Calculated properties

We ran PBE on Sc$_{3}$InAlN$_{5}$ (space group No. 160) (remark: without LO-TO splitting) and found that its highest zone-center phonon frequency is 665 cm⁻¹.
We ran PBEsol on Zr3Mo3Si2 (space group R32) (-2% biaxial strain in the (0001) plane) and found that its lattice constant a is 7.100 Å, its lattice constant c is 8.945 Å, its density is 7.881 g/cm³, its mean distance to the nearest neighbour is 2.596 Å, its shortest distance from Mo to its first shell of neighbours is 2.534 Å and its longest distance from Mo to its first shell of neighbours is 3.169 Å.
When Ag$_{2}$PdSn (space group No. 6) (uniaxial [100] strain of -0.8%) is calculated with PBE, the density of states within about 0.2 eV of the Fermi level is 0.382 states/eV per atom, the energy relative to the unstrained cell is 0.231 meV/atom and the uniaxial stress, positive in tension is -0.451 GPa.
We ran PBE on Sn2Si3C5 (space group P3m1) and found that its hole mass (harmonic mean over directions) is 0.508 m_e.
We ran PET-OMAD-S (machine-learned potential) on Ta$_{2}$VTiSi$_{4}$ (space group No. 25) and found that its bulk modulus is 173 GPa.
When rhombohedral perovskite LaAlO$_{3}$ (uniaxial [0001] strain of +3%) is calculated with PBEsol (remark: without LO-TO splitting), the highest zone-center phonon frequency is 738 cm⁻¹.
We ran HSE06@PBE on CsO (space group Immm) (+2% biaxial strain in the (100) plane) and found that its calculated smallest direct gap is 3.495 eV.
We ran r2SCAN on LiInC12 (space group P6/mmm) (remark: doubtful: it relaxed to a cell whose proportions differ from the given one's by over 8%) and found that its volume is 11.7 Å³ per atom.
When Cu$_{3}$Ti$_{4}$O$_{12}$ (space group No. 204) is calculated with PBEsol, the formation energy is -2.15 eV per atom.
When Fe3Rh (space group Fm-3m) (on the lattice of Fe3Al) is calculated with PBEsol (remark: without LO-TO splitting), the highest zone-center phonon frequency is 269 cm⁻¹.
In the lab, BeF2 (amorphous) shows a density of 1.986 g/cm³ (298 K). When rutile-type BeF$_{2}$ (space group No. 136) is calculated with PBEsol, the density is 3.462 g/cm³, the mean distance to the nearest neighbour is 1.712 Å, the lattice constant a is 4.201 Å, the lattice constant c is 2.556 Å and the shortest distance from Be to another atom is 1.712 Å.
When MgGa$_{2}$O$_{4}$ (space group No. 160) is calculated with HSE06@PBE, the calculated smallest direct gap is 3.945 eV.